Calculated properties

* VO2 (Fm-3m): vdW-DF2 net magnetization 0.33 μB per atom
* TiGeO4 (I-4), lattice fixed to that of SiGeO4: HSE compression modulus 25 GPa
* Mn4Pt3 (R3): GGA-PBEsol (remark: not the ground state; doubtful: the cells may be in different spin or electronic states, so their differences needn't come from the stated change) mean atomic volume 14.2 Å³/atom
* Rh2SrO6 (P-31m): GGA-PBEsol DOS within ~0.2 eV of E_F 0.908 states/eV per atom, spin polarization near the Fermi level 8.41 %, isotropic shear modulus μ (Hill approximation) 37.28 GPa, E_VRH 99.02 GPa, elastic constant C11 211.7 GPa, elastic constant C12 128.2 GPa
* Ni4Zr2HfGe2Si2 (Immm): HSEsol mean atomic volume 14.0 Å³/atom
* GaAuY (C2/m): GGA-PBEsol mean atomic volume 20.1 Å³/atom
* Sr3Ga2As4 (C2/c), +0.8% biaxial strain in the (100) plane: r²SCAN mean atomic volume 27.4 Å³/atom
* In5P4Sb (R3m): PET-OMat-S (machine-learned potential) heat of formation -0.17 eV/atom
* AlPb4Ca5 (P4/mmm), 2 GPa: BEEF-vdW DOS within ~0.2 eV of E_F 0.387 states/eV per atom
* RhNb8 (I4/mmm): GGA-PBEsol theoretical band gap E_g 0.00 eV
* Fe2Se3 (R-3): r²SCAN (remark: doubtful) DOS within ~0.2 eV of E_F 0.645 states/eV per atom, spin polarization near the Fermi level -18.40 %, largest local magnetic moment (spin contribution) 2.448 μ_B
* Ga2Sr (P6/mmm), +4.5% [1-100] uniaxial strain: MACE-MPA-0 (machine-learned potential) (remark: without LO-TO splitting) maximum zone-center phonon frequency (no LO-TO splitting) 177 cm⁻¹
* InCu2Ca (R-3m): HSE mean atomic volume 21.5 Å³/atom
* Zn8SeTe7 (Pmm2), +2.4% [100]/[001] shear strain: BEEF-vdW photon energy at which the absorption coefficient reaches 10 μm⁻¹ 2.408 eV, R(589 nm) 30.68 %, refractive index n (λ = 589 nm) 3.462, refractive index n (λ = 193 nm) 1.474
* GaYN2 (P-3m1): r²SCAN mass per unit volume 6.433 g/cm3, mean nearest-neighbor separation 2.279 Å, cell length a 3.260 Å, unit-cell parameter c 15.71 Å, average Y-site bond length (6 nearest neighbors) 2.369 Å
* FeTi2 (I4/mmm): PET-OMat-S (machine-learned potential) elastic constant C44 47.19 GPa, ν_VRH 0.322, polycrystalline P-wave velocity 6.160 km s⁻¹, shear sound speed (polycrystalline) 3.159 km s⁻¹, Debye temperature from elastic constants 435.6 K
* Ti2WHfSi4 (Pmm2): DFT-LDA (remark: doubtful: it includes the strain energy of another functional's geometry) heat of formation -0.41 eV/atom
* Ni2RhW (P4/mmm), lattice fixed to that of TaRhNi2: r2SCAN+rVV10 net magnetization 0.22 μB per atom
* Al2CdO4 (P21/m), -1% (001) biaxial strain: r²SCAN energy relative to the unstrained structure 2.788 meV per atom, ⟨σ_∥⟩ (tension positive) -4.171 GPa
* CoWGe (Pnma): SevenNet-l3i5 (machine-learned potential) (remark: doubtful: it relaxed to a cell whose proportions differ from the given one's by over 8%) heat of formation -0.11 eV/atom
* Mg4SSe2Te (R3m): HSE (remark: doubtful: it includes the strain energy of another functional's geometry) heat of formation -1.32 eV/atom
* AgBa2LiAs2 (P-6m2): GGA-PBEsol (remark: without LO-TO splitting) maximum zone-center phonon frequency (no LO-TO splitting) 347 cm⁻¹
* La2V2B3 (C2/m), on the lattice of La2V2C3: r²SCAN mean nearest-neighbor separation 2.183 Å, first-shell ⟨d⟩ at the B site 2.027 Å
* quaternary Heusler CoFeCrGe: GGA-PBEsol compression modulus 242 GPa